First-principles data

## Rh(100) with adsorbed CH₂CF₂
detailed balance with unit sticking on RPBE//rev-vdW-DF2 results
remark: the same calculation in rev-vdW-DF2 missed its lab check on binding energies
base-10 logarithm of the desorption rate constant in s⁻¹ at 200 °C: 11.4
base-10 logarithm of the desorption rate constant in s⁻¹ at 300 °C: 12.3
base-10 logarithm of the desorption rate constant in s⁻¹ at 400 °C: 12.9

## NiCl₂(ads) on Ni₂Al₃(101̄1) with Al termination
detailed balance with unit sticking on optB88-vdW//rev-vdW-DF2 results
remark: the same calculation in rev-vdW-DF2 missed its lab check on binding energies
base-10 logarithm of the desorption rate constant in s⁻¹ at 200 °C: -41.6
base-10 logarithm of the desorption rate constant in s⁻¹ at 300 °C: -31.4
base-10 logarithm of the desorption rate constant in s⁻¹ at 400 °C: -24.3